Q: What does HSE06 give for lithium on the zinc site (Li_Zn) in MgZnSn (space group Cmc2₁, no. 36) (on 1 of 8 sublattice sites)?
A: The energy of substitution is -0.5 eV.

Q: What does HSE06 give for titanium on the vanadium site (Ti_V) in A15 V₃Pd (on 1 of 24 sublattice sites)?
A: The energy of substitution is -0.5 eV.